With r²SCAN+rVV10, we obtain for the ruthenium(0001)–scandium phosphate (100) (zircon structure) interface (remark: this method failed a lab check: a work of adhesion's change between two substrates) a W_sep of 0.930 J/m2, a work of adhesion (capped at twice the metal surface energy) of 0.927 J/m2 and an equilibrium wetting angle θeq of 136 °.

With r²SCAN+rVV10, we obtain for copper(111) [Fm-3m] deposited on PrHg(110) [Pm-3m] a W_sep of 2.46 J/m2, a smallest cross-interface atomic separation of 2.62 Å and a Φ(Cu) − Φ(PrHg) of 1.50 eV.

Calculations on F-43m ZnSe(110) on F-43m InP(110) with r²SCAN+rVV10 yield a W_sep of 1.36 J/m2, a smallest cross-interface atomic separation of 2.33 Å and an interfacial dipole of 0.108 eV.

With r²SCAN+rVV10, we obtain for P4/nmm SnO(001) on Fm-3m MnS(100) a W_sep of 0.629 J/m2, a smallest cross-interface atomic separation of 3.08 Å and an interfacial dipole of -0.596 eV.

With r²SCAN+rVV10, we obtain for Ti2AlN(0001) [P63/mmc] deposited on 4H silicon carbide (10-10) (remark: this method failed a lab check: work of separation) a W_sep of 4.65 J/m2.

With r²SCAN+rVV10, we obtain for TiRu(100) [Pm-3m] deposited on zirconia(001) [P42/nmc], lattice match 4 (remark: this method failed a lab check: work of separation) a W_sep of 2.42 J/m2.

Calculations on Fd-3m MgAl2O4(110) on Fd-3m Si(110) with r²SCAN+rVV10 yield a W_sep of 1.62 J/m2, a smallest cross-interface atomic separation of 1.73 Å and an interfacial dipole of -1.63 eV.

With r²SCAN+rVV10, we obtain for Fm-3m BaF2(110) on R-3m RbSmSe2(10-14), fit 2 a W_sep of 0.643 J/m2, a smallest cross-interface atomic separation of 2.36 Å and an interfacial dipole of -1.88 eV.

Calculations on iridium(111) [Fm-3m] deposited on ZrRu(110) [Pm-3m], lattice match 4 with r²SCAN+rVV10 yield a W_sep of 5.04 J/m2, a smallest cross-interface atomic separation of 2.48 Å and a Φ(Ir) − Φ(ZrRu) of 1.32 eV.

With r²SCAN+rVV10, we obtain for Fm-3m CaF2(110) on P4/nmm Ba2OTe(001) a W_sep of 0.366 J/m2, a smallest cross-interface atomic separation of 2.80 Å and an interfacial dipole of -0.544 eV.

With r²SCAN+rVV10, we obtain for scandium monoselenide (100) [Fm-3m] deposited on NdHg(110) [Pm-3m], lattice match 4 a W_sep of 1.24 J/m2, a smallest cross-interface atomic separation of 2.99 Å and a Φ(ScSe) − Φ(NdHg) of -0.571 eV.

With r²SCAN+rVV10, we obtain for copper(111) [Fm-3m] deposited on lutetium pyrosilicate (110) [C2/m] (remark: this method failed a lab check: work of separation) a W_sep of 0.910 J/m2.